formula, system, method, remark, intrinsic coercive field from the path's steepest slope (forward) [MV/cm], intrinsic coercive field from the path's steepest slope (backward) [MV/cm]
polar orthorhombic (Pca21) HfO2 with Ca on 6.25% of the cation sites and Ta on 12.5% of the cation sites, "stress-free, one quasi-random Hf26Ta4Ca2O64 cell, uniform polarization reversal with the polar and spacer layers swapping roles", r2SCAN+rVV10, this method missed its lab check; real films switch at far lower fields, 11.4, 11.4
polar orthorhombic (Pca21) Hf0.5Zr0.5O2 with Sc on 12.5% of the cation sites and W on 6.25% of the cation sites, "stress-free, one quasi-random Hf13Zr13Sc4W2O64 cell, uniform polarization reversal with oxygen crossing the cation planes, through Pbcm", r2SCAN, the same calculation in r2SCAN+rVV10 missed its lab check; real films switch at far lower fields, 17.7, 17.4